Calculated properties

crystal & case & functional & remark & result \\
\hline
regular Hf-O bond near the a-HfO2/a-In2O3 interface & 2.0 Å into the amorphous HfO2 from interface 1, total charge 0, reaction: Hf-O + H2O → Hf-OH + H-O & HSE06 + transition-state theory with a kT/h prefactor & one path at one site in one model; the bonds that change differ from those named; may include a change elsewhere in the stack; not checked against measurements & log10(k_forward [s⁻¹]), ZPE included, at 125 °C -4.9; log10(k_forward [s⁻¹]), ZPE included, at 400 °C 2.6; decadic logarithm of the ZPVE-corrected rate constant of the reverse reaction in s⁻¹ at 125 °C -4.7; decadic logarithm of the ZPVE-corrected rate constant of the reverse reaction in s⁻¹ at 400 °C 2.7 \\
a Si dangling bond (backed by three O) near the interface of SiO2 on the polar faces of 4H-SiC & 4.6 Å into the amorphous SiO2 from interface 1, the Si face, (0001), of 4H-SiC against SiO2, total charge 0, reaction: Si-H + H2O → Si-OH + H2 & r²SCAN+rVV10 + transition-state theory with a kT/h prefactor & one path at one site in one model; not checked against measurements & log10(k_forward [s⁻¹]), ZPE included, at 125 °C -8.3; log10(k_forward [s⁻¹]), ZPE included, at 400 °C 0.6; decadic logarithm of the ZPVE-corrected rate constant of the reverse reaction in s⁻¹ at 125 °C -20.3; decadic logarithm of the ZPVE-corrected rate constant of the reverse reaction in s⁻¹ at 400 °C -6.5 \\
an O vacancy near the interface of La-doped HfO2/SiO2 on Si(001) & 1.8 Å into the amorphous HfO2 from interface 2, the first interface of SiO2 with HfO2, total charge +1, reaction: H in the O vacancy → the vacancy + H on a nearby anion & HSE06 + transition-state theory with a kT/h prefactor & one path at one site in one model; not checked against measurements & log10(k_forward [s⁻¹]), ZPE included, at 125 °C -26.9; log10(k_forward [s⁻¹]), ZPE included, at 400 °C -10.4 \\
oxygen vacancy (V_O) close to the interface between amorphous Al2O3 and amorphous InGaZn4O7 & 6.7 Å into the amorphous InGaZn4O7 from interface 2, total charge +2, reaction: H in the O vacancy + H on a nearby anion → the vacancy + H2 & HISS + transition-state theory with a kT/h prefactor & one path at one site in one model; may include a change elsewhere in the stack; not checked against measurements & log10(k_forward [s⁻¹]), ZPE included, at 125 °C -5.1; log10(k_forward [s⁻¹]), ZPE included, at 400 °C 2.5; decadic logarithm of the ZPVE-corrected rate constant of the reverse reaction in s⁻¹ at 125 °C 5.3; decadic logarithm of the ZPVE-corrected rate constant of the reverse reaction in s⁻¹ at 400 °C 8.6 \\
dangling bond of Si3≡Si• type near the Si(001)/SiO2 interface (model 3) & 0.8 Å into the Si from interface 2, total charge +1, reaction: Si-H + H in a bond of the channel → bare Si + H2 & HISS + transition-state theory with a kT/h prefactor & one path at one site in one model; the H2 is bound to the site; the reactants have a lower arrangement; the same calculation in HSE06 missed its lab check & log10(k_forward [s⁻¹]), ZPE included, at 125 °C 1.2; log10(k_forward [s⁻¹]), ZPE included, at 400 °C 6.2 \\
regular Si-O bond near the a-SiO2/a-InGaZnO4 interface & 0.4 Å into the amorphous InGaZnO4 from interface 1, total charge 0, reaction: among the atoms of Si-O + a free H atom, a step that breaks In-O, In-O and Zn-O and forms In-O, Zn-O, Zn-O and O-H & r²SCAN + transition-state theory with a kT/h prefactor & one path at one site in one model; a more direct path may be much lower; not checked against measurements & log10(k_forward [s⁻¹]), ZPE included, at 125 °C 10.1; log10(k_forward [s⁻¹]), ZPE included, at 400 °C 11.5 \\
three-coordinated Si defect (2 × N, 1 × O neighbors) near the interface of Si(001) with Si4O5N2 & 1.9 Å into the amorphous Si4O5N2 from interface 1, total charge 0, reaction: Si-H + HCl → Si-Cl + H2 & RPBE + transition-state theory with a kT/h prefactor & one path at one site in one model; not checked against measurements & log10(k_forward [s⁻¹]), ZPE included, at 125 °C -9.3; log10(k_forward [s⁻¹]), ZPE included, at 400 °C 0.0; decadic logarithm of the ZPVE-corrected rate constant of the reverse reaction in s⁻¹ at 125 °C -14.5; decadic logarithm of the ZPVE-corrected rate constant of the reverse reaction in s⁻¹ at 400 °C -3.1 \\
regular Si-O bond near the interface of HfO2/SiO2 on Si0.75Ge0.25(001) strained to Si & 0.5 Å into the amorphous SiO2 from interface 1, the upper (001) face of Si0.75Ge0.25 against SiO2, total charge 0, reaction: Si-O + H2O → Si-OH + H-O & HISS + transition-state theory with a kT/h prefactor & one path at one site in one model; may include a change elsewhere in the stack; not checked against measurements & log10(k_forward [s⁻¹]), ZPE included, at 125 °C -21.3; log10(k_forward [s⁻¹]), ZPE included, at 400 °C -7.1 \\
regular Si-O bond near the interface of SiO2 on Si0.75Ge0.25(001) strained to Si & 0.8 Å into the amorphous SiO2 from interface 1, total charge 0, reaction: Si-O + H2 → Si-H + H-O & HSE06 + transition-state theory with a kT/h prefactor & one path at one site in one model; not checked against measurements & log10(k_forward [s⁻¹]), ZPE included, at 125 °C -26.7; log10(k_forward [s⁻¹]), ZPE included, at 400 °C -10.3; decadic logarithm of the ZPVE-corrected rate constant of the reverse reaction in s⁻¹ at 125 °C 5.3; decadic logarithm of the ZPVE-corrected rate constant of the reverse reaction in s⁻¹ at 400 °C 8.6 \\
near-interface Si dangling bond backed by three Si, HfO2 on Si(001) & 0.7 Å into the Si from interface 2, the lower (001) face of Si against HfO2, total charge 0, reaction: Si-H → bare Si + H in a nearby bond & RPBE + transition-state theory with a kT/h prefactor & one path at one site in one model; the same calculation in HSE06 missed its lab check & log10(k_forward [s⁻¹]), ZPE included, at 125 °C -7.8; log10(k_forward [s⁻¹]), ZPE included, at 400 °C 0.9 \\
a regular Ga-O bond near the interface of Al2O3 on Ga-terminated GaAs(001) & 0.6 Å into the amorphous Al2O3 from interface 1, the upper cation-terminated (001) face of GaAs against Al2O3, total charge 0, reaction: Ga-O + H2 → Ga-H + H-O & HISS + transition-state theory with a kT/h prefactor & one path at one site in one model; not checked against measurements & log10(k_forward [s⁻¹]), ZPE included, at 125 °C 0.8; log10(k_forward [s⁻¹]), ZPE included, at 400 °C 6.0; decadic logarithm of the ZPVE-corrected rate constant of the reverse reaction in s⁻¹ at 125 °C 6.6; decadic logarithm of the ZPVE-corrected rate constant of the reverse reaction in s⁻¹ at 400 °C 9.4 \\
Ge_2Si≡Ge• near SiO2 on relaxed Si0.25Ge0.75(001) & 0.5 Å into the Si0.25Ge0.75 from interface 2, total charge 0, reaction: Ge• + H2O → Ge-OH + H & RPBE + transition-state theory with a kT/h prefactor & one path at one site in one model; the released atom ends up bonded, not free; not checked against measurements & log10(k_forward [s⁻¹]), ZPE included, at 125 °C -1.0; log10(k_forward [s⁻¹]), ZPE included, at 400 °C 4.9; decadic logarithm of the ZPVE-corrected rate constant of the reverse reaction in s⁻¹ at 125 °C 6.3; decadic logarithm of the ZPVE-corrected rate constant of the reverse reaction in s⁻¹ at 400 °C 9.2 \\